First-principles data

When the (101) face of FeCu3S4 in No. 121 (terminated by half a layer of Cu, with S, Cu, S and Fe beneath) is calculated with r²SCAN, the local moment on the iron atoms nearest the surface is 3.08 Bohr magnetons.

When the (11-20) surface of MgTiF6 in R-3 (ending in half a plane of F over half a plane of F and F, from the bulk band edges) is calculated with r²SCAN, the IP is 10.70 eV.